- Mg4Pd3 (R-3): DFT-r2SCAN mean Bader basin volume (Mg) 6.0 Å³, mean Bader basin volume (Pd) 30.2 Å³
- ScPuBr5 (P21/m): r²SCAN+rVV10 mean Bader basin volume (Sc) 11.5 Å³, mean Bader basin volume (Pu) 21.8 Å³, mean Bader basin volume (Br) 32.6 Å³
- AsLa2Pd4Sb3 (P-4m2): DFT-r2SCAN mean Bader basin volume (La) 23.1 Å³, mean Bader basin volume (Pd) 20.6 Å³, mean Bader basin volume (Sb) 24.1 Å³, mean Bader basin volume (As) 21.0 Å³
- CoLa8Zn2 (C2/m): DFT-r2SCAN mean Bader basin volume (La) 30.2 Å³, mean Bader basin volume (Co) 29.2 Å³, mean Bader basin volume (Zn) 30.9 Å³
- FrSbBrF3 (P-1): DFT-r2SCAN mean Bader basin volume (Fr) 42.1 Å³, mean Bader basin volume (Sb) 20.1 Å³, mean Bader basin volume (Br) 42.1 Å³, mean Bader basin volume (F) 16.5 Å³
- Bi2InP2Pt7 (I4/mmm): DFT-r2SCAN mean Bader basin volume (Pt) 19.9 Å³, mean Bader basin volume (In) 13.1 Å³, mean Bader basin volume (Bi) 23.8 Å³, mean Bader basin volume (P) 14.9 Å³
- AuMgSe2Tl (P2/c): r²SCAN+rVV10 mean Bader basin volume (Tl) 30.9 Å³, mean Bader basin volume (Mg) 6.4 Å³, mean Bader basin volume (Au) 28.1 Å³, mean Bader basin volume (Se) 33.5 Å³
- GeSe5SnSr2 (Cmc21): r²SCAN+rVV10 mean Bader basin volume (Sr) 19.3 Å³, mean Bader basin volume (Sn) 22.9 Å³, mean Bader basin volume (Ge) 16.5 Å³, mean Bader basin volume (Se) 33.5 Å³
- K2GaI5 (I4mm): r²SCAN+rVV10 mean Bader basin volume (K) 25.4 Å³, mean Bader basin volume (Ga) 14.8 Å³, mean Bader basin volume (I) 51.7 Å³
- MgRu2Sb (Fm-3m): DFT-r2SCAN mean Bader basin volume (Mg) 4.9 Å³, mean Bader basin volume (Ru) 19.3 Å³, mean Bader basin volume (Sb) 17.6 Å³
- SrAgAlF6 (P-31c): DFT-r2SCAN mean Bader basin volume (Ag) 20.7 Å³, mean Bader basin volume (Sr) 17.8 Å³, mean Bader basin volume (Al) 3.0 Å³, mean Bader basin volume (F) 13.8 Å³
- GeRuSc2 (P4/mmm): DFT-r2SCAN mean Bader basin volume (Sc) 10.6 Å³, mean Bader basin volume (Ru) 24.5 Å³, mean Bader basin volume (Ge) 23.2 Å³